Computed values

Formula  Symmetry  Theory  net magnetic moment μ [Bohr magnetons per atom]
Co5Pd  P-3m1, no. 164  MVS  1.61